When CrMnPd6 (P4/mmm) is calculated with r2SCAN, the ⟨q_Bader⟩(Cr) is 1.03 e, the ⟨q_Bader⟩(Mn) is 0.97 e and the ⟨q_Bader⟩(Pd) is -0.33 e.
When Mg3(OH)2F4 (Pnnm) is calculated with r2SCAN, the ⟨q_Bader⟩(Mg) is 1.78 e, the ⟨q_Bader⟩(O) is -1.46 e, the ⟨q_Bader⟩(H) is 0.60 e and the ⟨q_Bader⟩(F) is -0.91 e.
We ran r2SCAN on Ga5Mn6 (P63/mmc, No. 194) and found that its ⟨q_Bader⟩(Mn) is 0.34 e and its ⟨q_Bader⟩(Ga) is -0.41 e.
We ran r2SCAN on AmCClN2 (P21/m, No. 11) and found that its ⟨q_Bader⟩(Am) is 2.07 e, its ⟨q_Bader⟩(C) is 1.79 e, its ⟨q_Bader⟩(N) is -1.57 e and its ⟨q_Bader⟩(Cl) is -0.73 e.
When TiIr2Al3 (Pmc21) is calculated with r2SCAN, the ⟨q_Bader⟩(Ti) is 1.50 e, the ⟨q_Bader⟩(Ir) is -3.65 e and the ⟨q_Bader⟩(Al) is 1.94 e.
We ran r2SCAN on Ba2Mg3H10 (C2/m) and found that its ⟨q_Bader⟩(Ba) is 1.46 e, its ⟨q_Bader⟩(Mg) is 1.66 e and its ⟨q_Bader⟩(H) is -0.79 e.
When C12H13N3O (P-1, No. 2) is calculated with r2SCAN+rVV10, the ⟨q_Bader⟩(C) is 0.34 e, the ⟨q_Bader⟩(H) is 0.08 e, the ⟨q_Bader⟩(O) is -1.22 e and the ⟨q_Bader⟩(N) is -1.29 e.
We ran r2SCAN on AlCu2Zn (P4/mmm, No. 123) and found that its ⟨q_Bader⟩(Cu) is -0.81 e, its ⟨q_Bader⟩(Zn) is 0.14 e and its ⟨q_Bader⟩(Al) is 1.48 e.